DFT results

PtIrYGe2 in P4/nmm, tetragonal
functional: r²SCAN
field gradient Vzz (Pt): -4.61 ×10²¹ V/m²
field gradient's asymmetry (Pt): 0.00

AlAuLa in Imm2, orthorhombic
functional: r²SCAN
field gradient Vzz (Au): 47.1 ×10²¹ V/m²
field gradient's asymmetry (Au): 0.14
quadrupole coupling size (Au): 622 MHz
highest NQR line (Au): 312 MHz

In4Au2Pd3 in C2/m, monoclinic
functional: r²SCAN
field gradient Vzz (Au): 15.9 ×10²¹ V/m²
field gradient's asymmetry (Au): 0.83
quadrupole coupling size (Au): 210 MHz
highest NQR line (Au): 116 MHz

Al2Tm3 in P42/mnm, tetragonal
functional: r²SCAN
field gradient Vzz (Al): 1.45 ×10²¹ V/m²
field gradient's asymmetry (Al): 0.56
quadrupole coupling size (Al): 5.15 MHz
highest NQR line (Al): 1.47 MHz